Computed values

* RhNiGe in Pnma: r2SCAN+rVV10 E_f -0.44 eV/atom
* antiperovskite InSc3N: DFT (r2SCAN) E_f -1.26 eV/atom
* Sc10As3Te3 in P-62m: DFT (r2SCAN) E_f -1.05 eV/atom
* Co3Y2 in Cmce: r2SCAN+rVV10 E_f -0.10 eV/atom
* MgPr2GeO6 in P21/c: hybrid DFT (HSE06) E_f -2.88 eV/atom
* HgAg2GeSe2S2 in C2: r2SCAN+rVV10 E_f -0.25 eV/atom
* Zr2La2O5Se2 in I4/mmm: DFT (r2SCAN) E_f -3.33 eV/atom
* Ir5Fe in C2/m: DFT (r2SCAN) E_f -0.05 eV/atom
* Cu6GdO8Cl in Fm-3m: r2SCAN+U E_f -1.25 eV/atom
* AuAgSe in C2/m: DFT (r2SCAN) E_f -0.12 eV/atom
* Hg3Tl2S4 in C2/c: r2SCAN+rVV10 E_f -0.32 eV/atom
* La2PbTe4 in I-42d: hybrid DFT (HSE06) E_f -1.43 eV/atom
* CuVO(SeO3)2 in P21/c: r2SCAN+U E_f -1.31 eV/atom
* Rh7Dy4Ge6 in Im-3m: DFT (r2SCAN) E_f -1.02 eV/atom
* Be2PN3 in Cmc21: DFT (r2SCAN) E_f -1.16 eV/atom
* CuRh2Pr2 in Cmce: DFT (PBEsol) E_f -0.49 eV/atom